PBE0-D4//rev-vdW-DF2 predicts that gaseous Zn2(C10H24N3O)2(Me)2 in the saturated vapor over solid Zn2(C10H24N3O)2(Me)2 (C10H24N3O has SMILES CN(C)CC([O-])(CN(C)C)CN(C)C) (molecular crystal, space group P21/c, 2 formula units per primitive cell) (remark: the same calculation in rev-vdW-DF2 missed its lab check on differences between like compounds; melting and decomposition are ignored; this method overstates metal-organics' vapor pressures, on average over tenfold) has a gas-phase mole fraction at the 1 Torr saturation temperature of 0.99.

HSE06 on r2SCAN geometries predicts that a Ga atom (neighbours O at 1.83, 1.87, 1.90 and 2.07 Å; nearest metal Zn at 2.88 Å; 1.73 Å from the defect) at an O vacancy (charge +1; the missing O was bonded to 1 In, 1 Ga and 1 Zn; nearest metals Ga at 1.7 Å, Zn at 1.9 Å, In at 2.1 Å, Zn at 3.3 Å and In at 3.4 Å) in amorphous InGaZnO_x (In/Ga/Zn molar ratio 2/1/2) (remark: not checked against measurements; a learned potential made the glass; this method's Ga and In couplings were 30 to 70% too small in two measured radicals; the isotropic part lacks core polarization; this form is never the stable one in HSE06) has an isotropic ⁶⁹Ga hyperfine interaction A<sub>iso</sub> of 618 MHz, a ⁶⁹Ga principal hyperfine coupling (smallest in magnitude) of 587 MHz, an intermediate-magnitude principal value of the ⁶⁹Ga hyperfine tensor of 589 MHz and a principal value of A(⁶⁹Ga) with the largest magnitude of 677 MHz.

DFT-r2SCAN predicts that wurtzite ZnO with Cd on 4.17% of the cation sites (stress-free, one quasi-random Zn46Cd2O48 cell, uniform polarization reversal through the layered hexagonal structure) (remark: not checked against measurements) has a ΔE<sub>sw</sub> (switching barrier) of 118.1 meV per formula unit, a reaction energy of polarization switching, E<sub>final</sub> − E<sub>initial</sub>, without dopant rearrangement of 0.0 meV per formula unit and a spontaneous polarization P<sub>s</sub> (half the switched charge along c) of 83.9 μC/cm².

ωB97M-V/SMD//B3LYP-D4 predicts that the wet-etch step in which H<sub>3</sub>PO<sub>4</sub> in water breaks the Si-O bond of the SiO<sub>2</sub> cluster model Si(OSiH<sub>3</sub>)F<sub>2</sub>-OSiH<sub>3</sub> (explicit solvation by 3 further H2O, 1 mol dm⁻³ etchant, by an associative mechanism) (remark: this method missed its lab check; the change with temperature is unreliable) has a ΔG‡(80 °C, largest rise from reactants or any earlier minimum) of 71.8 kJ mol⁻¹, a log10 of the reaction rate per bond in 1/s from the Eyring equation at 80 °C with 1 M etchant of 2.2, a ΔG‡(160 °C, largest rise from reactants or any earlier minimum) of 89.2 kJ mol⁻¹ and a log10 of the reaction rate per bond in 1/s from the Eyring equation at 160 °C with 1 M etchant of 2.2.

r2SCAN+rVV10 predicts that a surface Si atom (bonded to 2 Si and 3 Ti, and to N of the adsorbate; level with the adsorbate-free surface's top heavy atom; one of 2 alike) beside intact adsorbed N2O on clean C54 TiSi<sub>2</sub>(001) surface (θ = 0.64 nm⁻²) (remark: the thin slab distorts; the surface is metastable, as it has a lower form; at best metastable, as a reacted form is lower) has a length of the shortest silicon–silicon bond of 2.49 Å, a Si-Si bond length (max) of 2.59 Å, a shortest Si–Ti bond length of 2.52 Å, a d<sub>max</sub>(Si–Ti) of 2.84 Å and a substrate–adsorbate bond distance d(Si–N) of 1.77 Å.

DFT-HSE06 gives an O vacancy near the interface of Hf<sub>0.5</sub>Zr<sub>0.5</sub>O<sub>2</sub>/SiO<sub>2</sub> on the Si(001) substrate (0.8 Å into the amorphous SiO2 from interface 3, the second interface of SiO2 with Hf0.5Zr0.5O2, at a site bonded to 1 Hf + 1 Si + 1 Zr) (remark: one site in one model; one charge is only metastable; the defect moves or rebonds away from this site; not converged with the cell's size; this method missed its lab check) a (+2/0) charge transition level above the Si VBM of -0.12 eV, a depth of the (+2/0) transition level below the Si conduction band edge of 1.25 eV, a thermodynamic transition level ε(+2/0) relative to the valence band maximum of amorphous Hf<sub>0.5</sub>Zr<sub>0.5</sub>O<sub>2</sub> of 3.17 eV, a depth of the (+2/0) defect level below the conduction band edge of amorphous Hf<sub>0.5</sub>Zr<sub>0.5</sub>O<sub>2</sub> of 2.14 eV, a thermodynamic transition level ε(+2/0) relative to the valence band maximum of amorphous SiO<sub>2</sub> of 3.73 eV and a depth of the (+2/0) defect level below the conduction band edge of amorphous SiO<sub>2</sub> of 3.75 eV.

DFT-r2SCAN gives substitutional gallium on the boron site in Al<sub>7</sub>BN<sub>8</sub> (Cm) (ordered alloy) (remark: this charge state isn't settled; may be far off, from a poor partition) a Q<sub>Bader</sub>(Ga), q = -2 of 1.66 e.

LAK on r2SCAN geometries predicts that a Ga atom (bonded to 4 O at 1.83 to 1.88 Å) in amorphous In-Ga-Zn oxide (In:Ga:Zn = 5:1:6) (defect-free, quenched sample 2) (remark: such values missed their lab check; a learned potential made the glass) has a C_Q(⁷¹Ga) of 19.3 MHz.

RPBE//rev-vdW-DF2 predicts that H2O adsorbed on Si-terminated MnP-type RhSi(011) (axes b < a < c) (remark: the same calculation in rev-vdW-DF2 missed its lab check on binding energies) has a Gibbs adsorption energy within the harmonic approximation at 200 °C and 10 Pa of 0.84 eV, a Gibbs adsorption energy within the harmonic approximation at 300 °C and 10 Pa of 1.06 eV and a Gibbs adsorption energy within the harmonic approximation at 400 °C and 10 Pa of 1.27 eV.

ωB97M(2) with measured sublimation enthalpies and rev-vdW-DF2's formation energy of the solid gives the reaction Ir(acac)3(g) + AlH3(N(CH3)3)(g) → IrAl(s) + 6 C2H4(g) + 3 HCHO(g) + HCN(g) + 2 CO(g) + H2O(g) (acac: acetylacetonate) (remark: the same calculation in ωB97M-V missed its lab check) a reaction enthalpy ΔH at T = 298 K of 6.95 eV.

DFT-PBEsol predicts that the band of the O-H stretch of hydrogen-bonded OH bonded to two Al (the lower in wavenumber of 2 such; one mode per cell) at the reacting site after the step O-H* + SiMe3(NMe2) → O-SiMe3* + HNMe2 on hydroxylated α-Al<sub>2</sub>O<sub>3</sub>(0001) slab bearing 15.3 bridging OH per square nanometer of surface (lateral cell size 1.4 nm²) (remark: such values missed their lab check in r2SCAN+rVV10; the product may have lower forms) has a ν̃_harm of 3503 1/cm.

r2SCAN+rVV10 gives a rearranged form of amorphous SiO2 with F, after replacing 2.8 O per nm² by 2 F each (1.45 nm² cell) (remark: from a provisional projection; one patch of a glass that a learned potential made) a mean F-Si ICOHP for added F bonded to 1 Si of -9.12 eV and a ⟨ICOBI⟩(F–Si), added F, CN_Si = 1 of 0.68.

r2SCAN+rVV10 gives C2H2 adsorbed on Ru(0001), with a full layer of H in fcc hollows (coverage 0.99 per nm², intact) (remark: at best metastable, as a reacted form is lower in r2SCAN+rVV10; a bond of the surface opens; some Bader basins are ill defined) a net atoms-in-molecules (Bader) charge on the adsorbate of -0.29 e.

HSE06 ΔSCF on r2SCAN+rVV10 geometries gives a surface O atom (bonded to 3 Hf, and to Ti of the adsorbate; 1.2 Å below the adsorbate-free surface's top heavy atom) beside the adsorbed product of the step O-H* + TiCl4 → O-TiCl3* + HCl on hydroxylated monoclinic HfO2(-111), with 2.3 terminal OH and 2.3 bridging OH per nm² (coverage 0.76 per nm²) (remark: its lab check passed, but had no case like this; the product may have lower forms) an O 1s binding energy (referenced to the vacuum level of the adsorbate-free surface, calibrated to one measured line) of 535.36 eV and an E<sub>B</sub>(O 1s) − E<sub>B</sub>(substrate O 1s) of 0.16 eV.

scalar-relativistic CCSD(T) predicts that an isolated pair of neutral Ar and Mo atoms (lowest electronic state found, relative to the separate atoms) (remark: not checked against measurements) has an interaction energy ΔE<sub>int</sub> at 1.4 Å of 26.27 eV, an interaction energy ΔE<sub>int</sub> at 1.5 Å of 18.05 eV, an interaction energy ΔE<sub>int</sub> at 1.6 Å of 12.40 eV, an interaction energy ΔE<sub>int</sub> at 1.8 Å of 5.974 eV, an interaction energy ΔE<sub>int</sub> at 2 Å of 3.121 eV and an interaction energy ΔE<sub>int</sub> at 2.2 Å of 1.625 eV.

ωB97M-V//ωB97X-D3(BJ) gives the gas-phase dissociation GaMe2(OSiH3)⁺ → GaMe(OSiH3)⁺ + CH3 (remark: not checked against measurements) a D(0 K) of 0.66 eV.